Computed values

Mg$_4$RbSb$_3$ [P4/mmm], neutral rubidium self-interstitial, 32-atom cell, from the pure elements by DFT-PBEsol => formation energy 1.05 eV
MoSiC$_2$ [P-4m2], neutral vacant molybdenum site, 32-atom cell, from the pure elements by DFT-r2SCAN => formation energy 1.52 eV
WSc$_6$Sb$_2$ [P31m], neutral vacant scandium site (11-fold site), 27-atom cell, from the pure elements by DFT-PBEsol => formation energy 2.72 eV
Ga$_5$N$_2$PAs$_2$ [Cm], neutral vacant arsenic site (site 2 of 2), 30-atom cell, from the pure elements by SOGGA (remark: doubtful: it includes the strain energy of another functional's geometry) => formation energy 1.43 eV